We ran DD-PBE0 on HSE06 geometries on Ga on In's site next to Ga on In's site in bixbyite In2O3 (Ia-3) (charge +1, spin 1/2, on the In site with 6 O at a mean 2.18 Å and the In site with 6 O at a mean 2.19 Å, about C1 symmetry, nucleus: In with 6 O at 2.13 to 2.27 Å, 4.78 Å from the atom with the most spin) (remark: the isotropic part lacks core polarization) and found that its indium-115 isotropic HFC constant is -35.9 MHz and its anisotropic ¹¹⁵In hyperfine interaction constant b (A∥ = a + 2b) is 1.59 MHz. When Re at the Ga position in indium gallium zinc oxide (InGaZnO4) (P2/m) (Ga and Zn ordered in rows, charge +1, spin 3/2, about C1 symmetry, nucleus: In with 6 O at 2.13 to 2.25 Å, 3.7 Å from the atom with the most spin) is calculated with hybrid DFT (HSE06) (remark: the isotropic part lacks core polarization), the indium-115 isotropic HFC constant is 27.3 MHz and the anisotropic ¹¹⁵In hyperfine interaction constant b (A∥ = a + 2b) is 1.43 MHz. We ran PBEsol on HSE06 geometries on the vacancy–S complex (V_P–S_P) in indium(III) phosphide (InP) (charge +1, spin 1/2, about C1 symmetry, nucleus: In with 2 P at 2.63 to 2.71 Å and 2 In at 3.22 to 3.23 Å, 3.22 Å from the atom with the most spin) (remark: this charge is never the stable one; the isotropic part lacks core polarization) and found that its indium-115 isotropic HFC constant is -85.1 MHz and its anisotropic ¹¹⁵In hyperfine interaction constant b (A∥ = a + 2b) is 54.4 MHz.